Computed values

MgCd2Hg2Se5 in I-4m2 by HSE06 hybrid DFT -> lowest ω_opt(Γ) (< 0 if imaginary) 23.34 cm-1